DFT results

r2SCAN ΔSCF predicts that a Zn-for-Cu substitution in Cu<sub>2</sub>O (copper oxide) in Pn-3m (charge +1, atom: Cu with 2 O at 1.83 Å, 2.9 Å from the defect) (remark: such values missed their lab check, which had only other elements) has a core-level Cu 2p binding-energy shift (relative to the perfect crystal) of 0.74 eV, an initial-state part of the Cu 2p shift (relative to the perfect crystal) of 0.86 eV and a final-state (screening) part of the Cu 2p shift (relative to the perfect crystal) of -0.12 eV.

PBEsol ΔSCF on r2SCAN geometries predicts that B on Si's site next to interstitial Cu in diamond cubic Si in Fd-3m (charge 0, atom: Cu with 1 B at 2.10 Å and 9 Si at 2.47 to 2.90 Å, part of the defect) (remark: such values missed their lab check, which had only other elements; one k-point can split like atoms by about 0.3 eV) has a core-level Cu 2p binding-energy shift (relative to interstitial Cu at charge +1) of -0.29 eV.

HSE06 ΔSCF on r2SCAN geometries predicts that a Cu interstitial in 4H-SiC (4H polytype, charge +1, atom: Cu with 4 C at 1.96 to 1.97 Å and 6 Si at 2.30 Å, part of the defect) (remark: such values missed their lab check, which had only other elements) has a core-level Cu 2p binding-energy shift (relative to Cu on Si's site at charge -3) of 4.98 eV.

PBEsol ΔSCF on r2SCAN geometries predicts that a Cu interstitial in baddeleyite-type HfO<sub>2</sub> (charge -1, atom: Cu with 4 O at 1.95 to 2.38 Å and 5 Hf at 2.54 to 2.81 Å, part of the defect) (remark: such values missed their lab check, which had only other elements) has a core-level Cu 2p binding-energy shift (relative to Cu on Hf's site at charge -3) of 2.29 eV.